Simulation summary

Q: What does HSE06 ΔSCF on r2SCAN geometries give for Pb_In in cubic indium sesquioxide (charge +1, on the In site with 6 O at 2.13 to 2.23 Å, atom: O with 1 Pb at 2.14 Å and 3 In at 2.21 to 2.26 Å, 2.1 Å from the defect) (remark: such values missed their lab check)?
A: The core-level O 1s binding-energy shift (relative to the perfect crystal) is 0.66 eV.

Task: estimate the ωB97M-V//ωB97X-D3(BJ) result for the gas-phase dissociation Ru(CO)4(NCMe)⁺ → Ru(CO)4 + MeCN⁺ (NCMe: acetonitrile) (remark: not checked against measurements).
Answer: dissociation energy at 0 K 6.28 eV

Task: estimate the rev-vdW-DF2 on r2SCAN+rVV10 geometries result for one Ni atom on a perfect, vacancy-free 1T-ZrS2 ML sheet (freestanding) (remark: the same calculation in r2SCAN+rVV10 missed its lab check).
Answer: binding energy (at its deepest site, against the free atom, positive if bound) 4.71 eV and energy relative to the free atom (at the transition state for passing through) -2.41 eV

Q: What does RPBE on rescaled r2SCAN geometries give for one chlorine atom introduced into the amorphous Ta36Si14N50 structure (in one cell, at the most stable site, with nearby atoms Ta 2.62, Ta 2.82, Si 2.86, N 2.87, N 2.89, N 2.90, Ta 2.95, Ta 2.97, Ta 3.25 Å away, without zero-point energy) (remark: not checked against measurements; a most stable site has a host atom moved to another place, and a lower one may have been missed; a learned potential made the glass)?
A: The solution energy at the most stable site (per atom, from Cl2 gas) is -0.15 eV.